Simulation summary

We ran r2SCAN+rVV10 on a single Cr adatom at an A step (with a square microfacet) of Cu(111) (remark: this method missed its lab check on metal adatoms) and found that its adatom adsorption energy at the lower step edge, referenced to the isolated atom (negative if bound) is -3.007 eV. When a single Ta adatom at a triangular-microfacet step edge (B step) on the (0001) face of Re is calculated with r2SCAN+rVV10 (remark: this method missed its lab check on metal adatoms), the adatom adsorption energy at the lower step edge, referenced to the isolated atom (negative if bound) is -8.326 eV. We ran r2SCAN+rVV10 on an isolated Mn adatom at the A-type step (square microfacet) of Pt(111) (remark: this method missed its lab check on metal adatoms; the slab's magnetism may be an artefact) and found that its adatom adsorption energy at the lower step edge, referenced to the isolated atom (negative if bound) is -5.145 eV.